Computed values

orthorhombic TaVO5 (Pnma, No. 62), Zn atom occupying a vanadium lattice site, 1 in 4; r2SCAN+rVV10 (remark: doubtful: the moment doesn't fit the electron count, so bands are partly filled on this k-mesh); cell spin magnetic moment 2.5 μB; largest atomic spin magnetic moment 1.028 μB
tetragonal CuPN2 (I-42d, No. 122), Se atom occupying a N lattice site, 1 in 20; WC; cell spin magnetic moment 0.930 μB; largest atomic spin magnetic moment 0.179 μB
monoclinic Rb2KTlI4 (P2/m, No. 10), neutral Tl vacancy, 32-atom cell; HSE06; cell spin magnetic moment 1 μB; largest atomic spin magnetic moment 0.103 μB
LiHSe (Cc), neutral Li vacancy, 72-atom cell; MS-PBEl (remark: doubtful: the moment doesn't fit the electron count, so bands are partly filled on this k-mesh); cell spin magnetic moment 0.750 μB; largest atomic spin magnetic moment 0.153 μB
perovskite YGaO3 (Pnma, No. 62), Ba atom occupying an Y lattice site, 1 in 8; r2SCAN; cell spin magnetic moment 1 μB; largest atomic spin magnetic moment 0.227 μB
CaTlI3, Cd atom occupying a Tl lattice site in a sheet, 1 in 6; r2SCAN; cell spin magnetic moment 1 μB; largest atomic spin magnetic moment 0.427 μB
rhombohedral Sc3GaO6 (R-3, No. 148), Zn atom occupying a Ga lattice site (site 1 of 2), 1 in 4; LDA; cell spin magnetic moment 1 μB; largest atomic spin magnetic moment 0.115 μB
trigonal Ti3Si5C8 (P3m1, No. 156), P atom occupying a C lattice site (site 2 of 8), 3.12% P; AM05; cell spin magnetic moment 1 μB; largest atomic spin magnetic moment 0.216 μB
rhombohedral RaSrS2 (R-3m, No. 166), P atom occupying a S lattice site, 1 in 14; sX-LDA; cell spin magnetic moment 1 μB; largest atomic spin magnetic moment 0.362 μB
Ca5Ge3O11 (P-1), P substituting for O (site 4 of 11), 1 in 22; LDA; cell spin magnetic moment 1 μB; largest atomic spin magnetic moment 0.813 μB
ScAl2N3 (P-6m2), Hg substituting for Al (site 1 of 3), 1 in 12; r2SCAN; cell spin magnetic moment 1 μB; largest atomic spin magnetic moment 0.180 μB
Ga4Te2SeS, neutral Ga vacancy (site 6 of 8) in a sheet, 32-atom cell; r2SCAN (remark: doubtful); cell spin magnetic moment 0.333 μB; largest atomic spin magnetic moment 0.081 μB
Ti4Pt4GeSi3 (R3m), neutral Ti vacancy (site 1 of 4), 36-atom cell; r2SCAN (remark: doubtful); cell spin magnetic moment 2 μB
wolframite indium tantalate (P2/c, No. 13), C atom occupying an O lattice site (next to 1 In and 2 Ta), 1 in 16; PBEsol; cell spin magnetic moment 2 μB; largest atomic spin magnetic moment 1.085 μB
rhombohedral MgMn2SnO6 (R3, No. 146), S atom occupying an O lattice site (site 1 of 2), 1 in 24; r2SCAN+rVV10; cell spin magnetic moment 32 μB; largest atomic spin magnetic moment 4.246 μB
orthorhombic yttrium orthovanadate (Cmcm, No. 63), Hf atom occupying an Y lattice site, 1 in 6; PBEsol+U; cell spin magnetic moment 0.978 μB; largest atomic spin magnetic moment 0.398 μB